DFT results

* C2H8Br3CdN [P21/c, #14]: r2SCAN+rVV10 formation energy -0.48 eV per atom
* La2 Rh3 Sb2 [I213, #199]: r²SCAN electrons per atom (filled shells, Sb 5s) 1.6, band centre from the Fermi level (filled shells, Sb 5s) -9.50 eV, electrons per atom (filled shells, Sb 5p) 3.5, band centre from the Fermi level (filled shells, Sb 5p) -2.81 eV
* Cu2 Pt1 Sc5 [I4/mcm, #140]: r²SCAN mean Bader basin volume (Sc) 13.0 Å³, mean Bader basin volume (Pt) 40.1 Å³, mean Bader basin volume (Cu) 25.2 Å³
* B2 Pd7 Sr3 [R-3m, #166]: r²SCAN nearest neighbours (Pd–B) 2.16 Å, nearest neighbours (Pd–Pd) 2.78 Å, nearest neighbours (Sr–Pd) 3.16 Å
* Al1 As1 Ca1 [Pnma, #62]: r²SCAN volume 23.7 Å³ per atom
* Sr5Si4 [C2/m]: r²SCAN absorption of a small sphere in water (400 to 700 nm) 13 μm²/μm³, absorption of a small sphere in water (700 to 1350 nm) 4.4 μm²/μm³
* Al5 Ga1 Hf2 [Pbam, #55]: r²SCAN colour CIELAB (L*) 74, colour CIELAB (a*) 3, colour CIELAB (b*) -4, colour CIELAB (C*) 5
* Ga1 Ni1 O4 Rh1 [P4122, #91]: HSE calculated band gap 3.04 eV
* In1 Mn8 Zr3 [P3m1, #156]: r²SCAN largest spin moment within a sphere 3.47 μB
* Al7 Ca4 Cr2 O24 Si1 Y2 [P1, #1]: r2SCAN+U nearest neighbours (Si–O) 1.63 Å, nearest neighbours (Al–O) 1.73 Å, nearest neighbours (Cr–O) 1.81 Å, nearest neighbours (Y–O) 2.25 Å, nearest neighbours (Ca–O) 2.28 Å
* Sr2MgRh4Sn3 [P-4m2]: r²SCAN colour CIELAB (L*) 79, colour CIELAB (a*) 2, colour CIELAB (b*) -1, colour CIELAB (C*) 2
* Mg10Zn3In3 [P-62m]: r²SCAN width of hyperbolic range 0.00 eV, mean interband ε2 from 800 to 2500 nm 84